Simulation summary

LaPtAl in Pnma | r2SCAN | C_abs/V of a small sphere in water (400–700 nm) 19 μm²/μm³ | C_abs/V of a small sphere in water (700–1350 nm) 4.8 μm²/μm³
C17H19NO2 in P21, No. 4 | r2SCAN+rVV10 | pressure coefficient of the band gap dE_g/dP -82.8 meV/GPa | calculated volume deformation potential of the band gap aV 0.98 eV | calculated V(∂Eg^dir/∂V) 0.82 eV | hydrostatic bulk modulus 11.9 GPa
Nb5Ru6Au in Immm, No. 71 | r2SCAN | Nb 4d electron count per atom (filled states) 4.0 | band center ε_4d − EF of occupied Nb states -3.39 eV | Ru 4d electron count per atom (filled states) 7.3 | band center ε_4d − EF of occupied Ru states -3.10 eV | Au 5d electron count per atom (filled states) 9.5 | band center ε_5d − EF of occupied Au states -5.40 eV
Mg4AuSn in Pnma, No. 62 | r2SCAN | EFG tensor eigenvalue Vzz for Sn 21.6 ×10²¹ V/m² | Sn quadrupolar asymmetry parameter ηQ 0.40